| Formula | Symmetry | Theory | CBM effective mass [mₑ] |
|---|---|---|---|
| CdMgC2S6 | R-3 | DFT (PBEsol) | 0.49 |